DFT results

* V₂Ca₃O₈ (C2, No. 5): AM05 harmonic mean of the directional hole effective masses 2.259 m_e
* Zn5SnSe4Te2 (Pmm2): r2SCAN volume per atom 22.3 Å³/atom
* RuHfGe (Ima2, No. 46): r2SCAN calculated E_gap 0.00 eV
* Fe₄RuTi₅ (P4/mmm, No. 123): PBEsol volume per atom 12.7 Å³/atom
* Ge4SOTe2 (Fmm2): revTPSS calculated E_gap 0.40 eV
* PtTe2 (P21/c): r2SCAN+rVV10 density of states within about 0.2 eV of the Fermi energy 0.409 states/eV per atom, Hill-averaged shear modulus GH 24.47 GPa, VRH Young's modulus 66.69 GPa, Hill-averaged Poisson ratio 0.362
* CoNb₃Zr (R3m, No. 160): PET-OMat-S (machine-learned potential) compression modulus 149 GPa
* Al₄Cu₂Rh (Cmmm, No. 65): PBEsol calculated E_gap 0.00 eV
* GaAlSTeSe (P1): r2SCAN cell parameter a 6.899 angstrom, cell parameter along the b axis 8.025 angstrom, cell parameter along the c axis 10.51 angstrom, crystallographic density Dx 4.154 g/cm3, mean nearest-neighbor separation 2.338 angstrom, min. Ga–1NN distance 2.210 angstrom
* C₁₂H₉NOS₂ (P2₁/c, No. 14): LDA harmonic mean of the directional hole effective masses 1.599 m_e
* MnMoAs (P4̄3m, No. 215), uniaxial ε_[110] = +1.5%, ε⊥ = 0: HSE06 calculated E_gap 0.00 eV
* B2 RuTi (Pm3̄m, No. 221): BEEF-vdW compression modulus 211 GPa
* ZrC₁₂ (Fm3̄m, No. 225): HISS calculated E_gap 0.00 eV
* β-CrRbCl₃: ωB97X calculated E_gap 8.38 eV
* Al2Co3 (R-3m): PBEsol density of states within about 0.2 eV of the Fermi energy 0.752 states/eV per atom, spin polarization near the Fermi level -53.54 %, largest local magnetic moment (spin contribution) 1.249 μ_B
* Ir₂MnTa (Pmmm, No. 47), (001) plane strained biaxially by -0.75%: PBEsol+DMFT (remark: not the ground state) maximum long-time d-shell magnetic moment in the paramagnetic phase 2.085 μ_B, largest instantaneous d-electron local moment 2.715 μ_B
* ZnMn₃Ca₄ (Pmm2, No. 25): SevenNet-0 (machine-learned potential) (remark: doubtful: it relaxed to a cell whose proportions differ from the given one's by over 8%) Hill-averaged shear modulus GH 9.15 GPa, VRH Young's modulus 23.89 GPa, Hill-averaged Poisson ratio 0.306, longitudinal wave velocity of the polycrystalline aggregate 3.312 km s⁻¹, polycrystalline transverse sound velocity 1.751 km s⁻¹, elastic-constant Debye temperature TD 193.9 K
* Ni₃W (Pmmn, No. 59): r2SCAN density of states within about 0.4 eV of the Fermi energy 0.645 states/eV per atom, Hill-averaged shear modulus GH 106.0 GPa, VRH Young's modulus 281.5 GPa, Hill-averaged Poisson ratio 0.328, longitudinal wave velocity of the polycrystalline aggregate 5.661 km s⁻¹, polycrystalline transverse sound velocity 2.865 km s⁻¹
* alpha-Bi₂SeO₅, under +5.4% shear between [001] and [100]: r2SCAN+D3(BJ) calculated E_gap 3.41 eV
* Pb₂BaTe₃ (P3̄m1, No. 164): evGW0@PBEsol photon energy at which the absorption coefficient reaches 10 μm⁻¹ 2.291 eV, reflectance R at λ = 589 nm 40.66 %, n(589 nm) 4.517, Im(ñ) at 589 nm 0.115, n(193 nm) 0.994, Im(ñ) at 193 nm 1.163
* Ga2BPAs2 (Imm2), +2% biaxial strain in the (001) plane: r2SCAN volume per atom 19.0 Å³/atom
* ordered HfIrCoIn₀.₅Ga₀.₅ (P4̄m2, No. 115), P4̄m2 chemical order, 100% hetero-pairs: PBEsol+DMFT maximum long-time d-shell magnetic moment in the paramagnetic phase 0.744 μ_B, largest instantaneous d-electron local moment 1.528 μ_B, quasiparticle mass enhancement 2.313
* Al₄BN₄P (R3m, No. 160), pressurized to 1 GPa: r2SCAN crystallographic density Dx 3.143 g/cm3, mean nearest-neighbor separation 1.835 angstrom, d_avg (P site to first-shell neighbours) 2.231 angstrom
* Li4CoN2 (Immm): PBEsol min. optical phonon freq. at Γ (imag. as negative) 181.2 cm-1